Task: estimate the BLYP result for Sc₄S₃O₃ (#5).
Answer: computed minimum vertical band gap 2.450 eV